{"compound": "CaMg2Sb2", "space_group": "P-3m1", "system": "on the lattice of CaMg2Bi2", "method": "PBE", "mean distance to the nearest neighbour [Å]": 3.008, "mean distance from the Sb site to its 7 nearest neighbours [Å]": 3.115}
{"compound": "SnSi5Ge6", "space_group": "Pm", "system": "+3.6% shear strain between [010] and [100]", "method": "PBE", "mean distance to the nearest neighbour [Å]": 2.429, "shortest distance from Ge to its first shell of neighbours [Å]": 2.384, "longest distance from Ge to its first shell of neighbours [Å]": 2.636}
{"compound": "AsSbSTe2", "system": "ultrathin sheet, -2% biaxial strain in its plane", "method": "PBE", "mean distance to the nearest neighbour [Å]": 2.844, "height between the outermost atoms [Å]": 6.794, "shortest distance from Sb to its first shell of neighbours [Å]": 2.888, "longest distance from Sb to its first shell of neighbours [Å]": 2.948}
{"compound": "tantalum trialuminide", "space_group": "Cmmm", "system": "on the lattice of TaW3", "method": "PBEsol", "mean distance to the nearest neighbour [Å]": 2.735, "mean distance from the Al site to its 8 nearest neighbours [Å]": 2.761}
{"compound": "AuAg2Sn", "space_group": "Pmm2", "system": "+1.6% biaxial strain in the (010) plane, other dimensions held", "method": "PBEsol", "mean distance to the nearest neighbour [Å]": 2.887, "shortest distance from Au to its first shell of neighbours [Å]": 2.847, "longest distance from Au to its first shell of neighbours [Å]": 3.114}
{"compound": "Cu6InAuS4", "space_group": "R-3", "system": "-1.5% biaxial strain in the (10-10) plane, other dimensions held", "method": "PBEsol", "mean distance to the nearest neighbour [Å]": 2.406, "shortest distance from Cu to its first shell of neighbours [Å]": 2.345, "longest distance from Cu to its first shell of neighbours [Å]": 2.603}
{"compound": "Ni7AuIn4", "space_group": "P2/m", "system": "+3% shear strain between [100] and [010]", "method": "r2SCAN", "mean distance to the nearest neighbour [Å]": 2.565, "shortest distance from In to its first shell of neighbours [Å]": 2.514, "longest distance from In to its first shell of neighbours [Å]": 3.340}
{"compound": "cadmium selenide", "system": "ultrathin sheet", "method": "PBE", "mean distance to the nearest neighbour [Å]": 2.571, "height between the outermost atoms [Å]": 0.297, "lattice constant a [Å]": 4.424, "mean distance from the Cd site to its 3 nearest neighbours [Å]": 2.571}
{"compound": "hafnium tetrachloride", "space_group": "P2/c", "system": "+2.25% shear strain between [010] and [001]", "method": "PBE+D3(BJ)", "mean distance to the nearest neighbour [Å]": 2.384, "shortest distance from Cl to its first shell of neighbours [Å]": 2.317, "longest distance from Cl to its first shell of neighbours [Å]": 2.654}
{"compound": "HfZrC2", "space_group": "P4/mmm", "system": "+1% uniaxial strain along [001], other dimensions held", "method": "PBE", "mean distance to the nearest neighbour [Å]": 2.341, "shortest distance from Hf to its first shell of neighbours [Å]": 2.341, "longest distance from Hf to its first shell of neighbours [Å]": 2.363}
{"compound": "Pb4SSe3", "space_group": "R-3m", "system": "+2% uniaxial strain along [11-20], other dimensions held", "method": "PBEsol", "mean distance to the nearest neighbour [Å]": 3.014, "shortest distance from S to its first shell of neighbours [Å]": 2.963, "longest distance from S to its first shell of neighbours [Å]": 3.002}
{"compound": "RuRhCo2Al4", "space_group": "Pmm2", "system": "+1.5% uniaxial strain along [001], other dimensions held", "method": "PBEsol", "mean distance to the nearest neighbour [Å]": 2.490, "shortest distance from Co to its first shell of neighbours [Å]": 2.441, "longest distance from Co to its first shell of neighbours [Å]": 2.937}